Calculated properties

the coincidence interface of Al-terminated θ-CuAl2(001) with O-terminated α-quartz SiO2(0001), matched at 3:5 surface cells, rotated by 15°, SiO2 strained by 3.5% and -0.4% by r2SCAN meta-GGA (remark: not checked against measurements; an idealized interface; the partner is strained, as a thick film wouldn't be; a lower structure may exist; the partner has distorted; the bare oxygen-rich face may have a lower form) -> W$_{sep}$ for cleavage within the CuAl$_{2}$, interfacial CuAl$_{2}$ layer left on the interface 2.42 J/m²
coincidence interface of Al-terminated θ-CuAl2(001) with two sheets of graphene, 3 surface cells on 20 of graphene, rotated 15°, with graphene strained by 3.5% and -0.4% by r2SCAN+rVV10 (remark: not checked against measurements; an idealized interface; the partner is strained, as a thick film wouldn't be; a lower structure may exist) -> W$_{sep}$ for cleavage within the CuAl$_{2}$, interfacial CuAl$_{2}$ layer left on the interface 2.40 J/m²
coincidence interface of Al-terminated θ-CuAl2(001) with N-terminated WC-type TaN(0001), commensurate 3:15 interface supercell, rotated 15°, TaN strained 0.1%/-3.7% by DFT (PBEsol) (remark: not checked against measurements; an idealized interface; the partner is strained, as a thick film wouldn't be; a lower structure may exist) -> W$_{sep}$ for cleavage within the CuAl$_{2}$, interfacial CuAl$_{2}$ layer left on the interface 2.59 J/m²